hydroxyl-covered monoclinic HfO2(-111) with OH densities of 2.3 nm⁻² (terminal) and 2.3 nm⁻² (bridging), C atom (in C2F3O2; bonded to 2 O and C) of reacted CF3COOH (split into C2F3O2 (on Hf) and H (on O)), coverage 0.76 per nm² by r2SCAN+rVV10 (remark: other products may be lower) → smallest bond length d(C–O) 1.24 Å, largest bond length d(C–O) 1.26 Å, d_C-C 1.55 Å, height z (z = 0 at the top heavy atom of the adsorbate-free surface) 0.7 Å